First-principles data

## amorphous InGaZnO4 (cooled at 270 K/ps), O atom (bonded to 2 In and 1 Zn; 2.88 Å from the defect) at interstitial H (charge -1; as H on metal; nearest metals Ga at 1.7 Å, In at 2.0 Å, In at 2.7 Å, Ga at 3.1 Å and Ga at 3.1 Å)
DFT-r2SCAN results
remark: such values missed their lab check; a learned potential made the glass; usually not the lowest form at this charge
C_Q (e²qQ/h) of ¹⁷O: 5.70 MHz
η_Q: 0.20